{"compound": "theta-aluminum oxide", "system": "-1% uniaxial strain along [001]", "method": "PET-OMAD-S (machine-learned potential)", "E(ε) − E(0) [meV/atom]": 0.876, "uniaxial stress (tension positive) [GPa]": -3.017}
{"compound": "ordered Hg0.5Zn0.5Se0.5Te0.5", "space_group": "R3m", "method": "PBE+D3(BJ)", "remark": "doubtful", "C44 [GPa]": 13.04, "Poisson's ratio ν_H in the Hill approximation": 0.374, "speed of sound (longitudinal, polycrystalline) [km/s]": 3.065, "isotropic aggregate V_S [km/s]": 1.375, "θ_D^el [K]": 150.2}
{"compound": "RuRhCo8", "space_group": "P3m1", "method": "DFT (PBE)", "electronic density of states near the Fermi level (within about 0.2 eV) [states/eV per atom]": 1.032, "spin polarization ratio near the Fermi energy [%]": -37.30, "largest local spin magnetic moment μ_spin [μ_B]": 1.740}
{"compound": "Na2PtC2", "space_group": "P-3m1", "method": "SevenNet-0 (machine-learned potential)", "bulk modulus [GPa]": 35}
{"compound": "CrMoO6", "space_group": "P42_12", "method": "SevenNet-0 (machine-learned potential)", "volume [Å^3/atom]": 15}
{"compound": "BaFeO3", "space_group": "P63/mmc", "system": "+4.5% shear strain between [1-100] and [11-20]", "method": "DFT (PBEsol)", "electronic density of states near the Fermi level (within about 0.2 eV) [states/eV per atom]": 0.303, "spin polarization ratio near the Fermi energy [%]": -99.97, "largest local spin magnetic moment μ_spin [μ_B]": 1.673, "E(ε) − E(0) [meV/atom]": 4.254, "shearing stress [GPa]": 2.305}
{"compound": "ordered CuGa1.5Al1.5", "space_group": "P-4m2", "system": "on the lattice of Ag2Ga3Al3", "method": "DFT (PBEsol)", "mean NN distance [angstrom]": 2.832, "average distance from the Cu site to its 12 nearest neighbors [angstrom]": 2.879}
{"compound": "Mg2Cd2Zn3O7", "space_group": "R3m", "system": "+2.4% biaxial strain in the (0001) plane", "method": "DFT (PBE)", "E(ε) − E(0) [meV/atom]": 8.378, "direction-averaged in-plane stress σ_ip (positive for tension) [GPa]": 4.201}